{"compound": "gaseous RuCpCl(CO)2", "system": "name: dicarbonylchloro(cyclopentadienyl)ruthenium", "method": "binary-encounter-Bethe (BEB) theory on Hartree-Fock orbitals with an ωB97M-V threshold", "remark": "not checked against measurements; Hartree-Fock's electronic state may differ from DFT's", "total electron-impact ionization cross section at 10 eV [Å²]": 0.319, "total electron-impact ionization cross section at 12 eV [Å²]": 1.30, "total electron-impact ionization cross section at 15 eV [Å²]": 3.46, "total electron-impact ionization cross section at 20 eV [Å²]": 7.63, "total electron-impact ionization cross section at 30 eV [Å²]": 14.7, "total electron-impact ionization cross section at 50 eV [Å²]": 21.1}
{"compound": "Ga₄Ti₂Zr", "space_group": "No. 139", "system": "r2SCAN-relaxed structure", "method": "r2SCAN with spin–orbit coupling", "mean Fermi velocity [×10⁵ m/s]": 4.24}